freestanding (100)-oriented nonpolar Pbcn HfO₂ thin film with a thickness of 6 cation layers, Miller indices refer to a 4.9 × 5.7 × 5.2 Å cell, 1 O per 30 Å² cell on each surface replaced by 2 F each; r2SCAN+rVV10 (remark: not checked against measurements); avg. bond length of surface F (bound to 1 cation) 1.93 angstrom; mean QTAIM charge of surface fluorine bonded to 1 cation -0.72 e; mean bond distance from surface F to its 2 nearest-neighbor cations 2.09 angstrom; mean Bader charge of 2-coordinate fluorine at the surface -0.74 e; mean bond distance from surface O to its 2 nearest-neighbor cations 1.95 angstrom; mean Bader charge of 2-coordinate oxygen at the surface -1.20 e
Pca2_1 ZrO₂ (110) slab in vacuum (8 cation layers), polar c axis, 1 O replaced with F (2 F per O) on each face of a 37 Å² surface cell; r2SCAN+rVV10 (remark: not checked against measurements); avg. bond length of surface F (bound to 1 cation) 1.92 angstrom; mean QTAIM charge of surface fluorine bonded to 1 cation -0.70 e; mean bond distance from surface F to its 2 nearest-neighbor cations 2.20 angstrom; mean Bader charge of 2-coordinate fluorine at the surface -0.78 e; mean bond distance from surface O to its 3 nearest-neighbor cations 2.11 angstrom; mean Bader charge of 3-coordinate oxygen at the surface -1.30 e
Pca2_1 Hf₀.₅Zr₀.₅O₂ (101) slab in vacuum (8 cation layers), alternating hafnium and zirconium planes, polar direction c, 1 by 2 cell of area 74 Å² in which the positive face gains 1 F⁻ and the negative face has 1 O replaced by F; r2SCAN+rVV10 (remark: not checked against measurements); mean bond length of F bound to 1 cation (at the polarization's negative face) 1.91 Å; mean Bader charge of F bound to 1 cation (at the polarization's negative face) -0.71 e; avg. O bond length (O CN = 2, negative polar face) 2.00 angstrom; Bader charge averaged over O atoms bound to 2 cations on the face with negative polarization charge -1.25 e; avg. O bond length (O CN = 3, negative polar face) 2.12 angstrom; Bader charge averaged over O atoms bound to 3 cations on the face with negative polarization charge -1.31 e
free-standing brookite TiO₂(001) slab with 6 cation layers, Miller indices referred to a 9.2 × 5.4 × 5.1 Å cell, 2 HF adsorbed per 50 Å² surface cell on each side; r2SCAN+rVV10 (remark: not checked against measurements); avg. bond length of surface F (bound to 1 cation) 1.84 angstrom; mean QTAIM charge of surface fluorine bonded to 1 cation -0.68 e; mean bond distance from surface O to its 2 nearest-neighbor cations 1.81 angstrom; mean Bader charge of 2-coordinate oxygen at the surface -1.06 e; mean bond distance from surface O to its 3 nearest-neighbor cations 1.98 angstrom; mean Bader charge of 3-coordinate oxygen at the surface -1.16 e